Calculated properties

DFT-PBE gives YScGaN3 (space group P3m1) (+1.5% biaxial strain in the (0001) plane) a hole effective mass m$_h$* harmonically averaged over directions of 0.574 mₑ, a strain energy of 6.526 meV/atom and a mean biaxial stress (tension positive) of 5.791 GPa. DFT-PBE predicts that rhombohedral AuPd$_4$ (space group R-3m, no. 166) has an average volume per atom of 15.9 Å3/atom. DFT-PBEsol gives Ni2AsBr (space group P-4m2) (remark: doubtful) a Voigt–Reuss–Hill shear modulus of 12.00 GPa, a VRH Young's modulus of 34.33 GPa, an elastic stiffness coefficient c$_{11}$ of 108.3 GPa, an elastic stiffness coefficient c$_{12}$ of 39.58 GPa, an elastic stiffness coefficient c$_{13}$ of 78.34 GPa and an elastic stiffness coefficient c$_{33}$ of 199.7 GPa. HSE06@PBE predicts that monoclinic Hf$_2$S$_3$O (space group P2$_1$, no. 4) (-1.6% biaxial strain parallel to (100)) has a computed band-gap energy of 2.22 eV. DFT-PBEsol gives KNa2CuO2 (space group I4mm) an elastic stiffness coefficient c$_{11}$ of 76.35 GPa, an elastic stiffness coefficient c$_{12}$ of 14.17 GPa, an elastic stiffness coefficient c$_{13}$ of 35.06 GPa, an elastic stiffness coefficient c$_{33}$ of 51.38 GPa and an elastic stiffness coefficient c$_{44}$ of -0.74 GPa. DFT-r2SCAN gives tetragonal V$_2$O$_2$Se (space group I4/mmm, no. 139) a DOS within ~0.2 eV of E$_F$ of 0.107 states/eV per atom, a degree of spin polarisation around E$_F$ of 99.89 % and a largest atomic spin magnetic moment of 1.952 μ_B. EAM (force field) predicts that tetragonal PdAu$_3$ (space group I4/mmm, no. 139) (+1.5% axial strain in the [001] direction) has an average volume per atom of 16.4 Å3/atom. DFT-HSE06 predicts that tetragonal CsReS$_4$ (space group I4$_1$/amd, no. 141) has a computed minimum vertical band gap of 1.889 eV. DFT-PBEsol predicts that rhombohedral copper cobaltite (CuCo$_2$O$_4$) (space group R3m, no. 160) (+3% axial strain in the [0001] direction) has an average Poisson strain of -0.997 %. PET-OMat-S (machine-learned potential) predicts that tetragonal KGdIr$_2$Se$_6$ (space group P4/mmm, no. 123) (-1.2% biaxial strain parallel to (001)) has an average volume per atom of 23.5 Å3/atom. DFT-PBE gives cubic SrTiO3 (space group Pm-3m) (+2.4% biaxial strain in the (001) plane, other dimensions held) a strain energy of 15.98 meV/atom and a mean biaxial stress (tension positive) of 8.527 GPa. PET-OMAD-S (machine-learned potential) gives Ti3Pt3Ge2Si (space group I-4m2) (+1.5% biaxial strain in the (001) plane) a strain energy of 4.419 meV/atom and a mean biaxial stress (tension positive) of 2.800 GPa.